Computed values

compound & symmetry & functional & result \\
\hline
orthorhombic chromium molybdate & Pbcn & r2SCAN+U & average partial charge on chromium by Bader partitioning 2.01 e; average partial charge on molybdenum by Bader partitioning 2.81 e; average partial charge on oxygen by Bader partitioning -1.04 e \\
UNb3O10 & Fddd & r2SCAN+U & average partial charge on uranium by Bader partitioning 2.87 e; average partial charge on niobium by Bader partitioning 2.94 e; average partial charge on oxygen by Bader partitioning -1.17 e \\
TaCoAs & P-62m & r²SCAN & average partial charge on tantalum by Bader partitioning 1.26 e; average partial charge on cobalt by Bader partitioning -0.20 e; average partial charge on arsenic by Bader partitioning -1.06 e \\
TaNb2W & P4/mmm & r²SCAN & average partial charge on tantalum by Bader partitioning 0.06 e; average partial charge on niobium by Bader partitioning 0.40 e; average partial charge on tungsten by Bader partitioning -0.86 e \\
La3Sn & I4/mmm & r²SCAN & average partial charge on lanthanum by Bader partitioning 0.58 e; average partial charge on tin by Bader partitioning -1.75 e \\
ScGa5Al & P4/mmm & r²SCAN & average partial charge on scandium by Bader partitioning 1.46 e; average partial charge on gallium by Bader partitioning -0.59 e; average partial charge on aluminum by Bader partitioning 1.47 e \\
Ag3(NO3)2(N3) & Cmc21 & r²SCAN & average partial charge on silver by Bader partitioning 0.75 e; average partial charge on nitrogen by Bader partitioning 0.22 e; average partial charge on oxygen by Bader partitioning -0.56 e \\
Cs3Y3NpSe8 & R-3m & r2SCAN+rVV10 & average partial charge on cesium by Bader partitioning 0.79 e; average partial charge on yttrium by Bader partitioning 1.97 e; average partial charge on neptunium by Bader partitioning 1.92 e; average partial charge on selenium by Bader partitioning -1.28 e \\
Cu2Ag2Zn3 & C2/m & r²SCAN & average partial charge on copper by Bader partitioning -0.07 e; average partial charge on silver by Bader partitioning -0.27 e; average partial charge on zinc by Bader partitioning 0.23 e \\
PtAlTeO6 & P42nm & r²SCAN & average partial charge on platinum by Bader partitioning 1.64 e; average partial charge on aluminum by Bader partitioning 2.59 e; average partial charge on tellurium by Bader partitioning 2.96 e; average partial charge on oxygen by Bader partitioning -1.20 e \\
Au2MnSn & P4/mmm & r²SCAN & average partial charge on gold by Bader partitioning -0.76 e; average partial charge on manganese by Bader partitioning 1.01 e; average partial charge on tin by Bader partitioning 0.50 e \\
Zr3Ru2Ag & P4/mmm & r²SCAN & average partial charge on zirconium by Bader partitioning 1.48 e; average partial charge on ruthenium by Bader partitioning -1.65 e; average partial charge on silver by Bader partitioning -1.15 e \\
MnH2CPO6 & C2/m & r2SCAN+U & average partial charge on manganese by Bader partitioning 1.62 e; average partial charge on hydrogen by Bader partitioning 0.67 e; average partial charge on carbon by Bader partitioning 1.76 e; average partial charge on phosphorus by Bader partitioning 3.89 e; average partial charge on oxygen by Bader partitioning -1.44 e \\
Y4Pd & I-42d & r²SCAN & average partial charge on yttrium by Bader partitioning 0.75 e; average partial charge on palladium by Bader partitioning -2.87 e \\
La5Si2As & I4/mcm & r²SCAN & average partial charge on lanthanum by Bader partitioning 1.02 e; average partial charge on silicon by Bader partitioning -1.63 e; average partial charge on arsenic by Bader partitioning -1.83 e \\
Na2BaSnS4 & I-42m & r2SCAN+rVV10 & average partial charge on sodium by Bader partitioning 0.84 e; average partial charge on barium by Bader partitioning 1.53 e; average partial charge on tin by Bader partitioning 1.60 e; average partial charge on sulfur by Bader partitioning -1.20 e \\
UHBr6 & P-1 & r2SCAN+rVV10 & average partial charge on uranium by Bader partitioning 2.25 e; average partial charge on hydrogen by Bader partitioning 0.29 e; average partial charge on bromine by Bader partitioning -0.42 e \\
LaNbRu2 & P4/mmm & r²SCAN & average partial charge on lanthanum by Bader partitioning 1.08 e; average partial charge on niobium by Bader partitioning 1.25 e; average partial charge on ruthenium by Bader partitioning -1.17 e \\
SrAgP & P-6m2 & r²SCAN & average partial charge on strontium by Bader partitioning 1.46 e; average partial charge on silver by Bader partitioning -0.26 e; average partial charge on phosphorus by Bader partitioning -1.20 e \\
HfZrGeC & P-6m2 & r²SCAN & average partial charge on hafnium by Bader partitioning 1.74 e; average partial charge on zirconium by Bader partitioning 1.64 e; average partial charge on germanium by Bader partitioning -1.18 e; average partial charge on carbon by Bader partitioning -2.21 e \\
Sr3In4Al2 & Cm & r²SCAN & average partial charge on strontium by Bader partitioning 1.31 e; average partial charge on indium by Bader partitioning -0.89 e; average partial charge on aluminum by Bader partitioning -0.18 e \\
Ca2VPt4Ge3 & P-4m2 & r²SCAN & average partial charge on calcium by Bader partitioning 1.44 e; average partial charge on vanadium by Bader partitioning 1.14 e; average partial charge on platinum by Bader partitioning -1.16 e; average partial charge on germanium by Bader partitioning 0.21 e \\
Np(P2S6)2 & I41/a & r²SCAN & average partial charge on neptunium by Bader partitioning 2.09 e; average partial charge on phosphorus by Bader partitioning 1.62 e; average partial charge on sulfur by Bader partitioning -0.71 e \\
CaFe3F9 & P21/m & r2SCAN+U & average partial charge on calcium by Bader partitioning 1.71 e; average partial charge on iron by Bader partitioning 1.79 e; average partial charge on fluorine by Bader partitioning -0.79 e \\